Calculated properties

With PBEsol+DMFT, we obtain for HgMn3STe3 (space group Amm2) (on the lattice of HgZn3STe3) a max. long-lived d moment (PM state) of 4.264 μ_B and a largest unscreened (instantaneous) d-shell local moment of 4.324 μ_B. Calculations on trigonal As2BaLaNi2 (space group P-3m1) with PBEsol+DMFT yield a max. long-lived d moment (PM state) of 0.103 μ_B, a largest unscreened (instantaneous) d-shell local moment of 0.972 μ_B and a ratio of the quasiparticle effective mass to the band mass of 1.364.